Calculated properties

With r2SCAN meta-GGA, we obtain for Sc substituting for Al at the Σ5 (310)[001] symmetric tilt grain boundary in L12 Al3Sc (one antisite atom per 1.06 nm²) (remark: not checked against measurements) a lowest segregation energy, referenced to a substitutional site in bulk Al3Sc (negative values favour segregation) of -1.28 eV. With RPBE, we obtain for the Al3Sc(111)/O-terminated α-quartz SiO2(0001) coincidence interface with P substituted on Al sites (solute coverage 1 atom per 0.87 nm², 3:4 coincidence cell, 30° rotation, SiO2 strained 1.7% and 1.7%) (remark: not checked against measurements; an idealized interface, with no sites tried inside the SiO2; the partner has distorted; a lower structure may exist) a lowest segregation energy, referenced to a substitutional site in bulk Al3Sc (negative values favour segregation) of -1.72 eV. With RPBE, we obtain for P occupying Sc sites at the coincidence-lattice interface of Al3Sc(111) against N-terminated TaN(0001) (WC structure) (solute coverage 1 atom per 0.87 nm², 1:4 coincidence cell, 0° rotation, TaN strained -1.6% and -1.6%) (remark: not checked against measurements; an idealized interface, with no sites tried inside the TaN) a lowest segregation energy, referenced to a substitutional site in bulk Al3Sc (negative values favour segregation) of -0.60 eV. Calculations on Si occupying Al sites at the coincidence-lattice interface of Al3Sc(111) against Ti-terminated TiN(111) (solute coverage 1 atom per 0.87 nm², 1:4 coincidence cell, 0° rotation, TiN strained -3.4% and -3.4%) with RPBE (remark: not checked against measurements; an idealized interface, with no sites tried inside the TiN) yield a lowest segregation energy, referenced to a substitutional site in bulk Al3Sc (negative values favour segregation) of -0.34 eV.